crystal; symmetry; case; functional; remark; result
α-aluminum trifluoride; R-3c, no. 167; Cu-on-Al substitution; hybrid DFT (HSE06); -; "nearest-neighbour Cu–F distance, charge state 0 1.86 angstrom; Cu dopant offset from the lattice site at q = 0 0.00 angstrom; nearest-neighbour Cu–F distance, charge state -1 1.90 angstrom; Cu dopant offset from the lattice site at q = -1 0.00 angstrom; nearest-neighbour Cu–F distance, charge state -2 2.09 angstrom; Cu dopant offset from the lattice site at q = -2 0.01 angstrom"
CaF2; Fm-3m; Cu on Ca's site; hybrid DFT (HSE06); this charge state isn't settled; "nearest-neighbour Cu–F distance, charge state +3 1.85 angstrom; Cu dopant offset from the lattice site at q = +3 0.46 angstrom; nearest-neighbour Cu–F distance, charge state +1 1.93 angstrom; Cu dopant offset from the lattice site at q = +1 0.01 angstrom; nearest-neighbour Cu–F distance, charge state 0 2.01 angstrom; Cu dopant offset from the lattice site at q = 0 0.01 angstrom"